Within HSE06, the (010) facet of Sr2Ga2Ge in C2/m, monoclinic (4.2 Å thick film) is found to have a density of states within about 0.2 eV of the Fermi level of 0.609 states/eV per atom. LaRhGe in P63/mmc was studied in r²SCAN+SOC, where its density of states within about 0.2 eV of the Fermi level equals 0.883 states/eV per atom. Within r2SCAN, the (10-10) surface of Pd6Ge2S in P-62m (12.0 Å film) is found to have a density of states within about 0.2 eV of the Fermi level of 0.414 states/eV per atom. Within r2SCAN, the (100) facet of CaCoNiGe2 in I-4m2, tetragonal (4.0 Å thick film) is found to have a density of states within about 0.2 eV of the Fermi level of 0.620 states/eV per atom, a spin polarisation near the Fermi level of -18.72 % and a largest spin moment on one atom of 1.789 μB. The (100) facet of BaCu2GaS4 in I-42m, tetragonal (12.7 Å thick film) was studied in r²SCAN+D3(BJ)-ATM+SOC, where its density of states within about 0.2 eV of the Fermi level equals 0.736 states/eV per atom. Within r2SCAN, the (010) facet of Mn2Rh3Si in Cmmm, orthorhombic (18.9 Å thick film) is found to have a density of states within about 0.2 eV of the Fermi level of 0.369 states/eV per atom, a spin polarisation near the Fermi level of 40.75 % and a largest spin moment on one atom of 4.127 μB. The (100) facet of TiRuSi in Pnma, orthorhombic (9.0 Å thick film) was studied in r2SCAN, where its density of states within about 0.2 eV of the Fermi level equals 0.724 states/eV per atom. Within MS1, Ti (titanium) in R-3m, rhombohedral is found to have a density of states within about 0.2 eV of the Fermi level of 1.052 states/eV per atom and a mean Fermi velocity of 2.979 10⁵ m/s. Within r²SCAN+rVV10, the (100) facet of TaFeSi in Pnma, orthorhombic (6.1 Å thick film) is found to have a density of states within about 0.2 eV of the Fermi level of 0.685 states/eV per atom, a spin polarisation near the Fermi level of 2.33 % and a largest spin moment on one atom of 2.865 μB. The (001) surface of Mg2Rh in Cmcm (13.4 Å film) was studied in PBEsol, where its density of states within about 0.2 eV of the Fermi level equals 0.367 states/eV per atom. The (101) facet of Nb2Cu in I4/mcm, tetragonal (7.6 Å thick film) was studied in r2SCAN, where its density of states within about 0.2 eV of the Fermi level equals 1.198 states/eV per atom. The (110) facet of LaAu2 in Imma, orthorhombic (7.8 Å thick film) was studied in r2SCAN, where its density of states within about 0.2 eV of the Fermi level equals 0.737 states/eV per atom.